First-principles data

Calculations on the reaction Zn-O + H2 → Zn-H + H-O of one molecule with one Zn-O bond in a-InGaZnO4 (lowest found in a search over such bonds) with r2SCAN+rVV10 (remark: this method missed its lab check on reaction energies; a learned potential made the glass; the search is unsure in glasses with a metal; reducing the cations instead may be far more favourable; includes a lasting rearrangement of the glass) yield a reaction energy ΔE referenced to the isolated molecule and the bare glass, negative if favorable of -0.34 eV.

With RPBE//rev-vdW-DF2, we obtain for the reaction Si2H6* → SiH3SiH2* + H* on Si-terminated tetragonal WSi2(112) precovered with 4.8 CH3 per nm² (1.24 nm² cell) (remark: not checked against measurements; the layer rearranges into a higher form than its reference, and a lower one may exist) a ΔE_rxn (species adsorbed separately) of 1.07 eV.